First-principles data

Task: estimate the r2SCAN result for Nb₃Ru₅B₂ (#127).
Answer: bulk modulus 288 GPa